First-principles data

Within r2SCAN meta-GGA, an O atom (bonded to 1 In, 1 Ga and 2 Zn; 3.22 Å from the defect) at interstitial H (charge -1; as H on metal; nearest metals Zn at 1.7 Å, Zn at 1.7 Å, Zn at 2.4 Å, Zn at 2.5 Å and Zn at 3.0 Å) in amorphous InGaZnO4 (cooled at 270 K/ps) (remark: such values missed their lab check; a learned potential made the glass; usually not the lowest form at this charge; the sign means little, as η is near 1) is found to have a ¹⁷O quadrupolar coupling constant C_Q of 3.23 MHz and a quadrupolar asymmetry of 0.95.